Simulation summary

crystal, symmetry, case, theory, surface energy [J/m²]
Zr2P4O11F6, C2/m, (201) surface, r2SCAN+rVV10, 0.1
Ta2Mo2C3, P4/nmm, (111) surface, DFT-r2SCAN, 2.0
(001)-oriented orthorhombic Mg3Fe4Pd6ZnAl6 surface, "Pmmm, orthorhombic", -, DFT-r2SCAN, 1.5
ScNbMn4, R3m, (11-20) surface, r2SCAN+rVV10, 2.1
(0001)-oriented hexagonal TiNb4Te2S6 surface, "P6_3/mmc, hexagonal", different surface termination, DFT-r2SCAN, 0.7
(0001)-oriented trigonal Li2NbN2F surface, "P-3m1, trigonal", -, DFT-r2SCAN, 0.8
(10-13)-oriented hexagonal TiTa2W2B4C3 surface, "P-6m2, hexagonal", -, DFT-PBEsol, 3.5
(31-1)-oriented monoclinic Lu2TaMnC3 surface, "Cm, monoclinic", -, DFT-r2SCAN, 1.5